Simulation summary

1. Ni$_{2}$Si (Pnma), Co2Si-type structure, axes b < a < c, in tension along [100], other stresses relaxed: DFT-r2SCAN d(Ni–Si) of the most stretched bond at tensile strain ε = 0% 2.691 Å, d(Ni–Si) of the most stretched bond at tensile strain ε = 1% 2.736 Å, d(Ni–Si) of the most stretched bond at tensile strain ε = 2.5% 2.810 Å, d(Ni–Si) of the most stretched bond at tensile strain ε = 3.8% 2.878 Å, d(Ni–Si) of the most stretched bond at tensile strain ε = 4.4% 2.910 Å, d(Ni–Si) of the most stretched bond at tensile strain ε = 5% 2.944 Å